{"compound": "bare copper(111)", "system": "reaction C2H5S2* → C2H4S + SH* at a full inhibitor layer of 1,2-ethanedithiol (bound by ethanedithiol → C2H5S2* + ½ H2; 6.1 per nm²), 1.48 nm² cell", "method": "r2SCAN+rVV10", "remark": "its electronic state is in doubt", "atoms-in-molecules (AIM) charge of the reacting S atom at the transition state [e]": -0.70, "atoms-in-molecules (AIM) charge of the reacting H atom at the transition state [e]": 0.16}
{"compound": "bare Ru(0001)", "system": "reaction [C4H7O]* + MoO2Cl2 → Cl* + [C4H7O]MoO2Cl* at a full inhibitor layer of butanal (bound by butanal → C4H7O* + ½ H2; 3.8 per nm²), 1.57 nm² cell", "method": "rev-vdW-DF2//r2SCAN+rVV10", "remark": "not checked against measurements", "energy change of reaction from isolated reactants to adsorbed products [eV]": -1.61}
{"compound": "amorphous Al2O3 with 7.2×10¹⁴ OH/cm²", "system": "reaction O-[C3H9Si]* + InMe3 → O-InMe2* + [C3H9Si]Me (InMe3 = trimethylindium) at a full inhibitor layer of (dimethylamino)trimethylsilane (bound by SiMe3(NMe2) + H* → SiC3H9* + C2H7N; 2.7 per nm²), less one molecule per cell,, 1.11 nm² cell", "method": "optB88-vdW//r2SCAN+rVV10", "remark": "not checked against measurements; one patch of a glass that a learned potential made; the slab has a lower form", "apparent activation energy relative to the separated reactants [eV]": 1.79, "activation barrier relative to the adsorbed state [eV]": 3.15, "energy change of reaction from isolated reactants to adsorbed products [eV]": -0.57, "ΔE_rxn (separated reactants → separated products) [eV]": 0.17}
{"compound": "bare TiN(100)", "system": "reaction RuCpEt(CO)2 → Ru(C5H5)(CO)2* + Et* (RuCpEt(CO)2 = dicarbonyl(cyclopentadienyl)(ethyl)ruthenium) at a full inhibitor layer of acetylacetone (enol) (bound by Hacac → C5H7O2* + ½ H2; 3.4 per nm²), 1.78 nm² cell", "method": "optB88-vdW//r2SCAN+rVV10", "remark": "not checked against measurements; from a constrained structure, not a true saddle; its electronic state is in doubt", "activation barrier relative to the adsorbed state [eV]": 5.07}
{"compound": "amorphous SiO2 with 4.1 OH per nm²", "system": "trimethylgallium adsorbed on a full inhibitor layer of (dimethylamino)trimethylsilane (bound by SiMe3(NMe2) + H* → SiC3H9* + C2H7N; 2.8 per nm²), 1.45 nm² cell", "method": "transition-state theory on r2SCAN+rVV10", "remark": "not checked against measurements; one patch of a glass that a learned potential made; the slab has a lower form; with estimated vibrations", "Arrhenius activation energy for molecular desorption (250 °C) [eV]": 0.41, "log10 of the prefactor of molecular desorption in s⁻¹ at 250 °C": 16.1, "decadic logarithm of the molecular desorption rate constant in s⁻¹ at 150 °C": 11.2, "decadic logarithm of the molecular desorption rate constant in s⁻¹ at 250 °C": 12.2, "decadic logarithm of the molecular desorption rate constant in s⁻¹ at 350 °C": 12.8}
{"compound": "amorphous HfO2 with 6.7×10¹⁴ OH/cm²", "system": "H2O adsorbed on a full inhibitor layer of iodoethane (bound by EtI → C2H5* + I*; 1.7 per nm²), 1.19 nm² cell, gas at 10 Pa", "method": "transition-state theory on optB88-vdW//r2SCAN+rVV10", "remark": "r2SCAN+rVV10 missed its lab check on layers' densities and losses; one patch of a glass that a learned potential made", "base-10 logarithm of the equilibrium fractional coverage of the intact adsorbate at 250 °C, without reactions": -5.5}
{"compound": "bare molybdenum(110)", "system": "reaction MoO2Cl2 → MoOCl2* + O* at a full inhibitor layer of butanethiol (bound by BuSH → C4H9S* + ½ H2; 5.9 per nm²), less one molecule per cell,, 1.54 nm² cell, gas at 10 Pa", "method": "transition-state theory on r2SCAN+rVV10", "remark": "not checked against measurements; from a constrained structure, not a true saddle; the adsorbed precursor is ionized, so this holds only at about one per cell; the top may be a constrained point on the way into the layer; with estimated vibrations", "E_a(from adsorbed state, 400 °C) in the Arrhenius rate law [eV]": 0.34, "log10 of the prefactor of the reaction from the adsorbed state in s⁻¹ at 400 °C": 12.2, "log10(k/s⁻¹) from the adsorbed state at 400 °C": 9.6}
{"compound": "β-Si3N4(0001) with 6.0 OH and 6.0 NH per nm², carrying the product of O-H* + Mo(NtBu)2(NMe2)2 → O-Mo(NtBu)2(NMe2)* + HNMe2", "system": "H2 adsorbed, 1.50 nm² cell", "method": "r2SCAN+rVV10", "remark": "the precursor's own reaction is doubtful; the slab has a lower form", "shortest distance from the molecule's H to the surface's Mo [angstrom]": 3.50, "Bader charge of the adsorbate [e]": 0.00}